{"compound": "Si-N bond breaking by H2O (HF-assisted, aqueous, Si3N4 cluster model Si(NH2)2F-NHSiH3)", "system": "extra explicit waters: 3, etchant: 1 M, mechanism: associative", "method": "ωB97M-V/C-PCM//B3LYP-D4", "remark": "this method missed its lab check; ωB97M-V's Si-N barriers are far below those from measured etch rates", "Gibbs energy barrier at 25 °C (largest rise from the reactants or any minimum reached first) [kJ/mol]": 42.0, "log10 of the Eyring rate per bond in s⁻¹ (25 °C, 1 mol/L of etchant)": 5.4}
{"compound": "Ti-N cleavage by F⁻(aq) in TiF3-NH2 (oxidized Ti nitride surface, cluster model)", "system": "extra explicit waters: 3, etchant: 1 M, path: new group binds to the metal first", "method": "PBE0-D3(BJ)/SMD//B3LYP-D4", "remark": "this method missed its lab check; the metal has fewer neighbors than in many solids, so may react far more easily than its film; the metal may hold too few waters; ωB97M-V's barriers on metals are below measured ones", "Gibbs energy barrier at 25 °C (largest rise from the reactants or any minimum reached first) [kJ/mol]": 35.8, "log10 of the Eyring rate per bond in s⁻¹ (25 °C, 1 mol/L of etchant)": 6.5}